| compound | symmetry | case | functional | remark | result |
|---|---|---|---|---|---|
| SiHFI⁺ + Cl + 2e⁻ channel in electron ionization of gaseous SiHFClI | - | - | PBE0-D3(BJ)//ωB97X-D3(BJ) | not checked against measurements | Eth (thermochemical, 0 K) 12.46 eV |
| polar tetragonal (P4mm) PbTiO3(001) slab between the (001) faces of two short-circuited platinum electrodes | - | 17 cation planes thick, ending in TiO2, fcc Pt strained to fit the film, abrupt single-domain model, with Hf in place of all the outermost cations at its top interface, polarized toward the top interface | HSE06 band edges on the r²SCAN+rVV10 line-up | this method missed its lab check | conduction-band offset from the electrode Fermi level (P away from the interface) 1.58 eV; Schottky barrier for electrons ΦBn (P toward the contact) 2.19 eV; Φp (P pointing away from the interface) 1.40 eV; φBp at the interface where P points from the film into the electrode 0.79 eV |
| abstraction reaction GeCl4 + SiCl3 → GeCl3 + SiCl4 in the gas phase | - | - | PW6B95-D3(BJ)//ωB97X-D3(BJ) | - | molar reaction enthalpy ΔrH at T = 298 K -77.3 kJ mol⁻¹ |
| perovskite compound LaScO3 | - | epitaxial (111) film, -2% in-plane biaxial strain, P21/c symmetry | r²SCAN+rVV10 | not checked against measurements | fractional contribution of oxygen to the valence band edge 0.95; fraction of Sc character at the bottom of the conduction band 0.58; fraction of La character at the bottom of the conduction band 0.37; fraction of O character at the bottom of the conduction band 0.05 |
| (100)-oriented Si0.5Ge0.5 (2×1 reconstruction, starting termination of one H per dimer atom, subsequent HCl uptake of 2.4 nm⁻²) | - | recoil ejection of SiCl3 from the surface, 1.22 nm² cell, 0 K, initial velocity along the outward normal given to the whole SiCl3 unit, which is anchored by 1 Si-Ge bond and whose Si sits 1.08 Å below the top atom | r²SCAN molecular dynamics | not checked against measurements; the threshold for a recoil of one of its atoms alone could be quite different | threshold recoil energy 3.83 eV; threshold recoil energy divided by the unrelaxed removal energy 1.39 |
| 4H-SiC | P63mc | N on C's site next to interstitial F, 4H polytype, charge +1, spin 1/2, on the quasi-cubic site of C, about Cs symmetry, nucleus: C with 4 Si at 1.88 to 1.92 Å, 3.12 Å from the atom with the most spin, mean of 2 alike | HSE06 | this charge is never the stable one | smallest-magnitude principal value of the ¹³C hyperfine tensor 1.75 MHz; ¹³C hyperfine tensor eigenvalue with the second-largest absolute value 2.00 MHz; largest-magnitude principal component of the carbon-13 HFC tensor 6.41 MHz; core contribution to A_iso(¹³C) -1.22 MHz |
| F/NH-terminated amorphous Si3N4 (4.3 F nm⁻², 4.3 NH nm⁻²) | - | reaction SiMe3(NMe2) → SiMe3* + NMe2* (opening one of the surface's Si-N bonds; SiMe3(NMe2) = (dimethylamino)trimethylsilane), 1.16 nm² surface unit cell | ωB97M-V//r²SCAN+rVV10 | not checked against measurements; its edge-sharing tetrahedra may be unusually reactive; one patch of a glass that a learned potential made; the slab has a lower form | reaction energy with the products still adsorbed, referenced to the separated reactants -0.83 eV |
| fourth intermediate in the aqueous cleavage of the Si-N bond of Si(NH2)2-NH in the ring Si(NH2)2NH(SiH2NH)2 (a cluster model of silicon nitride) by acid hydrolysis with H3O⁺ | - | 3 further explicit waters, etchant at 1 mol/L, associative path; at this point: adduct | B3LYP-D4/C-PCM | - | r(Si–N_leaving) 1.932 angstrom; internuclear separation R(Si–O) of the new bond 1.635 angstrom; angle between the newly formed bond and the leaving-group bond 94 ° |
| hydroxylated rutile SnO2(110), with 4.7 terminal OH and 4.7 bridging OH per nm², after replacing 2.3 OH per nm² by F | - | reaction OH(surface) + 1/2 F2(g) → F(surface) + 1/2 O2(g) + 1/2 H2(g), 1.29 nm² cell | RPBE//r²SCAN+rVV10 | not checked against measurements; sensitive to the slab's thickness | integral reaction energy at this coverage, averaged from zero coverage -0.65 eV |
| gaseous Al(CH3CH2CH2CH2)(CH3)2 | - | 10 Pa in 100 Pa N2 | ωB97M-V//PBE0-D3(BJ) | not checked against measurements | equilibrium monomer fraction at 100 °C (log10, fraction of formula units) 0.0; equilibrium monomer fraction at 200 °C (log10, fraction of formula units) 0.0; equilibrium monomer fraction at 300 °C (log10, fraction of formula units) 0.0; equilibrium monomer fraction at 400 °C (log10, fraction of formula units) 0.0 |
| polar orthorhombic HfO2 (S.G. 29, Pca21), 1.56% O site vacancies, uncompensated | - | fully relaxed Hf32O63 supercell | r²SCAN+rVV10 | - | volume/cation 33.02 Å^3; average polar anion displacement relative to the fluorite structure 0.294 angstrom |
| gaseous Ti(NHMe)(OMe)3 | - | name: trimethoxo(methylamido)titanium | ωB97X-D3(BJ) | - | titanium–nitrogen distance 1.882 angstrom; shortest center-to-ligand Ti-O distance 1.790 angstrom; largest Ti–O separation between centre and ligand 1.801 angstrom; smallest angle subtended at titanium by its nitrogen and oxygen neighbours 108 °; largest nitrogen–titanium–oxygen bond angle 110 °; narrowest O–Ti–O angle 105 ° |
| loss of one Cl atom from adsorbed Al(C2H5)Cl2 to the Al/Rh-terminated RhAl(110) surface, leaving Al(C2H5)Cl* and Cl* | - | - | rev-vdW-DF2 | this method puts whole depositions too far uphill | reaction energy relative to isolated adsorbed species, without coadsorbate interactions -0.04 eV |
| hydrogenated amorphous silicon carbide (SiC:H) with 42% H (modelled as Si40C44H60) | - | one NH3 molecule, at one cell's bottleneck, in a ring of 9 Si and 9 C atoms, centred 1.63 Å from the nearest atom of the undisturbed glass, closest contact H to H 1.81 Å, at the transition state | r²SCAN+rVV10 | the glass is a bond-switching model | net charge of the molecule from Bader analysis -0.01 e; internuclear distance of the longest bond in the molecule 1.022 angstrom; maximum atomic displacement of the glass 2.09 angstrom; energy cost of deforming the glass 1.13 eV |
| isolated neutral Rh–Tl atom pair | - | lowest-lying state found, measured from the free-atom dissociation limit | scalar-relativistic MP2 | not checked against measurements | interatomic potential energy U(r) at r = 0.4 Å 8162.9 eV; interatomic potential energy U(r) at r = 1 Å 298.1 eV |
| C | Fd-3m, cubic | vacancy neighboring substitutional As, q = +1, S = 1, approximate D3d symmetry | r²SCAN on HSE06 geometries | such values missed their lab check; not corrected for spin contamination | DSS 798 MHz; magnitude of the transverse zero-field splitting from dipolar spin-spin coupling alone 0.00 MHz |
| the reaction Al(iPr-amd)(C2H5)* → Al(C2H5)* + iPr-amd* on Al/Co-terminated CoAl(110) | - | iPr-amd: N,N'-diisopropylacetamidinate | r²SCAN+rVV10//rev-vdW-DF2 | the same calculation in rev-vdW-DF2 missed its lab check; the slab's lower magnetic state isn't used | ETS − EIS, with the adsorbed reactant as initial state 0.29 eV |
| gaseous HfCpBr2⁻ | - | singlet, anion of: dibromo(cyclopentadienyl)hafnium | ωB97X-D3(BJ) | a ground state's spin is unsure | maximum Br–Hf–Cp_cent angle 128 ° |
| Al(NMe2)3 adsorbed on TiN(111), with a full layer of NH in the places of the next N | - | molecular adsorption, coverage 1.08 nm⁻² | rev-vdW-DF2 | an idealized termination | d_min(Al_ads-N_surf) 1.97 angstrom |
| non-defect O atom near the interface of a-InGa3Zn2O8 with an a-HfO2 overlayer | - | 2.0 Å into the amorphous HfO2 from interface 1, total charge +1, reaction: O-H → H on another O, sought towards the channel's middle | r²SCAN + harmonic transition-state theory | one path at one site in one model; the reactants have a lower arrangement; only H's modes are counted; no tunnelling; not checked against measurements | forward H/D kinetic isotope effect at 125 °C 3.6; forward H/D kinetic isotope effect at 400 °C 2.4 |
| HCOOH* → CHOH* + O* on Ir(111) already carrying 11.6 × 10¹⁴ F adatoms/cm² | - | 1.03 nm² surface supercell | optB88-vdW//rev-vdW-DF2 | not checked against measurements | reaction energy relative to isolated adsorbed species, without coadsorbate interactions 0.40 eV |
| gas-phase reaction Se(NHMe)2 → SeH(NHMe) + HN=CH2 | - | - | CCSD(T)//PBE0-D3(BJ) | not checked against measurements | enthalpy of activation, ΔH‡, at T = 298 K for one step 201.9 kJ mol⁻¹ |
| aqueous oxidation of the Si-H bond of Si(OSiH3)3-H (a cluster model of silicon's native oxide) by H2O2 with HCl | - | 3 additional explicit water molecules, 1 M preassociated etchant, stepwise oxidation | ωB97M-V/C-PCM//B3LYP-D4 | this method missed its lab check; in ωB97M-V/SMD it lies below a neighboring minimum, so is no barrier from that side | Gibbs energy of activation for TS1 measured from the separated reactants (Si-O formation and H transfer, 25 °C) 88.4 kJ mol⁻¹ |
| a-In-Zn-O (In:Zn = 1:1) containing an O_i defect | - | Fermi level at the CBM, chemical potential set by ½O2, site forming a peroxide-type O–O dimer in the 0 charge state, one atom with bond lengths of 2.12 Å to Zn and 2.19 Å to In, the other 2.25, 2.34 and 2.55 Å to In | HSE06 | a learned potential made the glass; not checked against measurements, and a related check on crystals missed; a single hole may be bound too weakly; one site in one model; includes a lasting rearrangement of the glass | charged-state formation energy (q = -1) 0.81 eV |
| P_Sc in Al3Sc(111) (Al/Sc-terminated, site depth 4.9 Å) | - | phosphorus relaxes away from the ideal site | RPBE on rescaled rev-vdW-DF2 geometries | the same calculation in rev-vdW-DF2 missed its lab check on pure metals | E_subst for P replacing Sc, with μ(P) = E(PH3, gas) − (3/2)E(H2, gas) and μ(Sc) = E(solid Sc) per atom 2.71 eV |
| SiGe cluster model Ge(GeH3)2(SiH3)-H undergoing Ge-H oxidation by aqueous HO2⁻ | - | one-step oxidation, [etchant] = 1 M, 3 extra explicit H2O | ωB97M-V/SMD//B3LYP-D4 | this method missed its lab check; the change with temperature is unreliable; B3LYP-D4 and ωB97M-V disagree, so the saddle may be misplaced; probably too high, as this functional overestimates saddles with a long O-O bond; ωB97M-V's barriers for Ge and SiGe are far above those from measured etch rates | Gibbs energy of activation at 80 °C taken as the largest increase from the reactants or any preceding minimum 135.2 kJ mol⁻¹; log10 k (Eyring, per bond, k in s⁻¹, 80 °C, 1 M etchant) -7.1 |
| TaF5* + AlCl3* → AlCl3F* + TaF4* on Al3Ta(110) (Al termination) | - | - | r²SCAN+rVV10//rev-vdW-DF2 | the same calculation in rev-vdW-DF2 missed its lab check | energy barrier measured from the isolated adsorbed reactants 0.29 eV |
| clean Si(001)-2×1, calculated in a cell of four dimers | - | reaction Si2H6(g) → SiH3* + SiH3* (dissociative adsorption; the two halves go to facing atoms of two dimer rows) at whichever two nearby dimer atoms give the lowest path (bare Si and bare Si), 1.18 nm² cell | r²SCAN+rVV10 | not checked against measurements; a state with two lone dangling bonds may have a lower, spin-polarized form; its electronic state is in doubt | reaction energy relative to the separated reactants -2.28 eV |
| extra Cu atom in amorphous sp²-bonded BN | - | EF = E_CBM − Eg/2 | r²SCAN+rVV10 on r²SCAN geometries | not checked against measurements; the glass is a bond-switching model; the guest binds to a flaw of the glass in some cells | ground-state charge state 1 e |
| conversion of the ring species cyclo[CCCH2CHCHCHCH2CH]* to cyclo[CCCH2CHCHCCH2CH]* with release of H* onto Rh(111) | - | - | rev-vdW-DF2 | - | TS C···H distance (bond cleavage) 1.52 angstrom; TS imaginary mode frequency with a frozen slab (absolute value) 793 cm⁻¹; q_ads(TS), net Bader charge -0.50 e; ΔZPE‡ (forward) -0.17 eV |
| O-covered Mo(110) (0.50 ML, threefold sites, 2×1) | - | O atom (bonded to C, and to 2 Mo of the surface) of intact adsorbed butanal, at a coverage of 0.89/nm² | r²SCAN on r²SCAN+rVV10 geometries | - | Bader effective charge of oxygen in the ground state -1.09 e; Bader charge of O with the core hole (hole charge included) -0.72 e; adsorbate Bader electron gain in the core-hole state (overstates charge transfer) 0.68 |
| wurtzite-type Al0.75Sc0.25N with gallium substituted on 8.33% of the cation sites | - | cell and ions relaxed to zero stress, single Al32Sc12Ga4N48 SQS cell | HSE06 | - | ε11^S (static, ⊥ c) 9.03; low-frequency dielectric constant for E ∥ c, clamped cell 11.84 |